Simulation summary

With r²SCAN+rVV10, we obtain for bis(ethylcyclopentadienyl)ruthenium adsorbed on a full inhibitor layer of p-toluidine (bound by toluidine → C7H8N* + ½ H2; 1.9 per nm²), less one molecule per cell, on Ru (0001), bare (in-plane cell area 1.57 nm²) a d$_{min}$(Ru_mol–Ru_surf) of 2.53 angstrom, a minimum C(molecule)–Ru(surface) distance of 2.11 angstrom, a precursor Ru height above the top non-hydrogen atom of the undisturbed layer of -0.7 angstrom and a Q$_{Bader}$(adsorbate) of -0.47 e.